Simulation summary

crystal  symmetry  case  theory  remark  result
a-In-Ga-O (cation ratio In:Ga = 1:5)  -  Ga atom (bonded to 5 O; 3.97 Å from the defect) at an O vacancy with one H 2.8 Å away (charge -1; as H on metal; the missing O was bonded to 3 Ga; the metals nearest to the vacant site are Ga at 1.5 Å, Ga at 1.7 Å, Ga at 2.2 Å, Ga at 3.2 Å and Ga at 3.3 Å)  DFT (r2SCAN)  not checked against measurements; a learned potential made the glass; metals trap two of the electrons, and in HSE06 such forms are almost never as stable as charge +1; without the cell's charged background, about 0.2 eV higher per unit of positive charge; with the core hole its sign may differ  initial-state Ga 1s core-level binding energy shift relative to the Ga average in the defect-free film -0.04 eV; initial-state Ga 1s core-level binding energy shift relative to the same atom in the defect-free structure 0.05 eV
clean Rh(111) surface  -  band of the up-and-down vibration of H bonded to three Rh (one mode per cell) at the reacting site after the step N2H4 → NHNH2* + H* (N2H4 dissociates at a bond to H), simulation cell of 1.0 nm²  r2SCAN+rVV10  not checked against measurements; the product may have lower forms  absolute IR intensity A per cell (E-field perpendicular to the surface) 0.3 km/mol
ordered Hf0.5Zr0.5O2  Pc  strontium–magnesium complex (SrHf–MgHf), polar orthorhombic phase, Hf and Zr in alternate (001) planes, charge -1, spin 1/2, about C1 symmetry, nucleus: Zr with 7 O at 2.04 to 2.50 Å, 3.46 Å from the atom with the most spin  PBEsol on HSE06 geometries  this charge is never the stable one  quadrupolar coupling constant of ⁹¹Zr -62.8 MHz; integrated spin magnetization in the atom's Voronoi volume -0.002 electrons
elemental ruthenium  P63/mmc  pure shear stress on the (11-20) plane in the [0001] direction  DFT (r2SCAN)  past the first instability in r2SCAN  shortest interatomic distance d(Ru–Ru) at the highest stress for pairs that were neighbours before straining 2.52 Å; longest Ru–Ru bond length at peak stress (bonds as defined in the unstrained crystal) 2.90 Å
monoclinic hafnium(IV) oxide  P21/c  vacancy–titanium complex (VO–TiHf), lowest-energy configuration for each charge state  hybrid DFT (HSE06)  not checked against measurements  ΔEf (q = +2, EF = E_VBM) at a hydrostatic volume change ΔV/V0 = -1.5% -104 meV; ΔEf (q = +2, EF = E_VBM) at a hydrostatic volume change ΔV/V0 = +1.5% 69 meV; formation energy at -2% (001) biaxial strain relative to the unstrained crystal, charge state +2, Fermi level at the valence band maximum -362 meV; formation energy at +2% (001) biaxial strain relative to the unstrained crystal, charge state +2, Fermi level at the valence band maximum 129 meV; change in defect formation energy at -1% strain under uniaxial stress along [100], charge state +2, Fermi level at the VBM -67 meV; change in defect formation energy at +1% strain under uniaxial stress along [100], charge state +2, Fermi level at the VBM 60 meV
SiH2I2(a) → SiH2I(a) + I(a) on CoSi2(110)-Co/Si  -  -  RPBE//rev-vdW-DF2  not checked against measurements  reaction energy at infinite separation of the adsorbed species -0.98 eV
reaction Ti(CH3)Cl3* → Ti(CH2)Cl3* + H* on Al-terminated γ-TiAl(110) precovered with 8.8 CH3 per nm²  -  A = 1.37 nm²  r2SCAN+rVV10//rev-vdW-DF2  the same calculation in rev-vdW-DF2 missed its lab check on clean surfaces' barriers; the layer has a lower arrangement that the search missed; the surface itself rearranges; the search may have missed a lower arrangement of the layer; may include a further rebuilding of the surface; the layer is metastable; only an estimate, as no saddle converged; the slab's lower magnetic state isn't used  ΔΔE_TS (covered − clean, each vs. gas phase) 0.86 eV
aluminium nitride  -  titanium on the aluminum site (TiAl), orientation-averaged, defect charge -1, spin moment 2 μB, neglecting scattering by free electrons and holes  PBEsol (partly with r2SCAN force constants) + T-matrix and Boltzmann transport  the same calculation in r2SCAN missed its lab check on dopants that give free carriers; the defect's scattering is probably a little low; leaves out scattering by the defect's spin or reorientation  critical defect concentration for a 10% drop in κL at 300 K 4.9e+18 per cm³; critical defect concentration for a 50% drop in κL at 300 K 8e+19 per cm³
alpha-quartz silicon(IV) oxide  P3221  sodium–aluminum complex (Na_{i}–Al_{Si}), charge -1, spin 1/2, about C1 symmetry, nucleus: Na with 6 O at 2.19 to 2.43 Å, part of the defect, 2.7 Å from the atom with the most spin  DD-PBE0 on HSE06 geometries  this charge is never the stable one  ²³Na quadrupolar coupling constant CQ -4.03 MHz; integrated spin magnetization in the atom's Voronoi volume 0.003 electrons
sulfur-doped BP (F-43m) with a dopant concentration of 6.7×10²⁰ atoms/cm³ (1.56% of the phosphorus replaced)  -  neutral dopants in a periodic supercell, undoped r2SCAN lattice parameters  DFT (r2SCAN)  not checked against measurements  SOC correction to EF − EC in a rigid-band model of the pristine host at equal electron density 0.000 eV
a-Ga-Zn-O (cation ratio Ga:Zn = 2:1)  -  O atom (bonded to 2 Ga and 1 Zn at 1.84 to 1.92 Å), defect-free, melt-quenched sample 8  HSE06 on r2SCAN geometries  such values missed their lab check; a learned potential made the glass  C_Q (e²qQ/h) of ¹⁷O 5.85 MHz
Cu_Al at the CSL interface between Al3Sc(111) and 3C-SiC(111) with Si termination of the 3C-SiC  -  area per solute 1.16 nm², supercell with 4:13 surface cells, rotation angle 13.9°, in-plane strains in SiC of 4.1% and 4.1%  DFT-PBEsol  the same calculation in r2SCAN missed its lab check; an idealized interface, with no sites tried inside the SiC; the conductor would break within itself first  Rice-Wang change in cleavage work per impurity atom (negative when embrittling), impurity left on the Al3Sc side of the cleaved interface 0.43 eV
aqueous conversion of [TaO(C2H4NO2)(OH)3]⁻ (distorted octahedral, singlet, ligand bound by 1 O on N and 1 carbonyl O, protonated at amide N) to [Ta(C2H4NO2)(OH)5]⁻ (pentagonal bipyramidal, singlet, ligand bound by 1 O on N and 1 carbonyl O, protonated at amide N)  -  balanced by liquid water; ligand, in any protonation state: acetohydroxamate  LC-ωPBE-D3(BJ)/SMD//B3LYP-D4 with no outer waters  not checked against measurements  change in standard Gibbs free energy at 25 °C 31.7 kJ/mol
β-trisilicon tetranitride  P63/m  phosphorus–hafnium complex (PSi–HfSi), charge -3, atom: Hf with 6 N at 1.94 to 2.85 Å, part of the defect  r2SCAN ΔSCF  such values missed their lab check, which had only other elements; the frozen core may make Hf's shifts 10 to 20% too large  ΔEB(Hf 4f) relative to Hf_Si (q = 0) -1.79 eV; Hf 4f initial-state CLS vs. Hf_Si (q = 0) -1.59 eV; final-state relaxation contribution to the Hf 4f BE shift (reference: Hf on the Si sublattice at charge 0) -0.20 eV
a-Ga-Zn-O (cation ratio Ga:Zn = 5:1)  -  O atom (bonded to 2 Ga and 1 Zn; 3.14 Å from the defect) at an O vacancy (charge 0; the missing O was bonded to 3 Ga; nearest metals Ga at 1.6 Å, Ga at 1.6 Å, Ga at 2.9 Å, Zn at 3.7 Å and Ga at 3.7 Å)  DFT (r2SCAN)  not checked against measurements; a learned potential made the glass; with the core hole its sign may differ  initial-state O 1s core-level binding energy shift relative to the O average in the defect-free film -0.20 eV; initial-state O 1s core-level binding energy shift relative to the same atom in the defect-free structure -0.50 eV
hydroxylated wurtzite ZnO(0001) with 5.6×10¹⁴ cm⁻² bridging OH groups  -  reaction O-InEt2* + H2O → O-InEt(OH)* + C2H6 (co-reactant's ligand exchange; following O-H* + InEt3 → O-InEt2* + C2H6; the grafted In is bonded to one O and one OH of the surface), surface supercell of 1.08 nm²  RPBE//r2SCAN+rVV10  r2SCAN+rVV10 missed its lab check on barriers; a higher saddle may lie on the way; the barrier may be largely the molecule's release from another site; the polar slab has an unscreened field; the saddle covers only a later part of the step; the saddle covers only part of the step  reverse reaction barrier relative to the adsorbed product state 1.81 eV
Cu2Al3  P-3m1  free-standing [10-10] nanowire (d = 0.74 nm), 21 atoms/cell, cell formula Al13Cu8  DFT (r2SCAN)  partly reconstructed from the ideal cut  N(EF) 0.360 states/(eV atom)
theta-aluminum(III) oxide  -  oxygen vacancy (VO), O site type: 3 × Al at mean 1.83 Å, spin polarization 0 μB at q = +2 and 1 μB at q = +1  hybrid DFT (HSE06)  one charge is never the lowest (negative U); such energies were too low in their lab check  vertical emission energy for radiative electron capture at charge state +2 0.74 eV; vertical defect-to-conduction-band transition energy, initial charge +1 5.46 eV; photon energy of vertical emission on hole capture at charge +1, if radiative 1.12 eV; Franck-Condon photoionization energy for hole release from charge +2 5.84 eV
cubic BAs  F-43m  Fe on B's site, in its lowest form at each charge  hybrid DFT (HSE06)  the spin is unsure; not checked against measurements  defect relaxation volume for q = 0 15.7 Å^3; biaxial strain coefficient of the formation energy, (001) plane, tensile strain positive, charge state q = 0 -217 meV/%; slope of defect formation energy vs. axial tensile strain, uniaxial stress in the [110] direction, q = 0 -107 meV/%
the reaction Si2H6* → SiH3SiH2* + H* on Si-terminated MnP-type RhSi(011) (axes b < a < c) precovered with 4.4 CH2CHCH2 per nm²  -  1.58 nm² cell  harmonic transition-state theory on optB88-vdW//rev-vdW-DF2  the same calculation in rev-vdW-DF2 missed its lab check on clean surfaces' barriers; an adsorbed state may be short-lived; the barrier may be too high, as the path starts above the reactants' lowest state; the layer rearranges into a higher form than its reference, and a lower one may exist; the saddle is mainly another motion than the bond's breaking  lg(k_fwd/s⁻¹) at 200 °C -1.0; lg(k_fwd/s⁻¹) at 300 °C 1.0; lg(k_fwd/s⁻¹) at 400 °C 2.3
reaction Ir(C2H4)2(acac)(g) + 43/2 O3(g) → Ir(s) + 7 CO2(g) + 2 CO(g) + 43/2 O2(g) + 15/2 H2O(g)  -  acac: acetylacetonate  optB88-vdW//rev-vdW-DF2  this method missed its lab check, putting depositions too far uphill  ΔEel for the reaction -72.48 eV; free energy of reaction, ΔGr, at 200 °C and a partial pressure of 1 bar for each gas -83.09 eV; free energy of reaction, ΔGr, at 300 °C and a partial pressure of 1 bar for each gas -85.34 eV; free energy of reaction, ΔGr, at 400 °C and a partial pressure of 1 bar for each gas -87.54 eV
H2O impurity (one molecule, intact or as two OH) in amorphous 2:1:2 In-Ga-Zn oxide  -  at a site beside a void where it rests at charge 0 as two hydroxyls, with O bonded to Ga at 1.85 Å, Zn at 1.97 Å, and O bonded to Zn at 2.01 Å, In at 2.13 Å, Fermi level at the conduction band minimum, against water vapour  HISS  a learned potential made the glass; not checked against measurements, and a related check on crystals missed; without dispersion; one site in one model  E_form, charge state 0 -0.91 eV
elemental silicon  -  tellurium–selenium complex (TeSi–SeSi), charge +2, atom: Te with 3 Si at 2.58 Å, part of the defect  HSE06 ΔSCF on r2SCAN geometries  such values missed their lab check, which had only other elements; one k-point can split like atoms by about 0.3 eV  ΔEB(Te 3d) relative to Te_Si (q = +2) -0.79 eV
amorphous mixed oxide of indium, gallium and zinc in the atomic proportions 3:2:1  -  In atom (with a share of the trapped electrons; neighbours O at 2.10, 2.28 and 2.33 Å; H at 1.86 Å; nearest metal Ga at 2.60 Å; 1.84 Å from the defect) at an O vacancy with one H 2.3 Å away (charge -1; as H on metal; the missing O was bonded to 2 In and 2 Ga; the metals nearest to the vacant site are In at 1.8 Å, Ga at 2.2 Å, In at 2.4 Å, Ga at 2.4 Å and In at 2.8 Å)  HSE06 on r2SCAN geometries  such values missed their lab check, which had only other elements; a learned potential made the glass; metals trap two of the electrons, and in HSE06 such forms are almost never as stable as charge +1  QCC C_Q for In-115 -397 MHz; asymmetry ηQ of the quadrupole coupling tensor 0.40